At the r2SCAN level, CsSc8Te10 (space group Pmm2) shows a modulus of rigidity of 18 GPa and a Young's modulus E of 45 GPa.